At the PBE+D3(BJ) level, BiNbI8 [C2/m, no. 12] shows an I-site bond distance averaged over the first neighbor shell of 2.921 Å.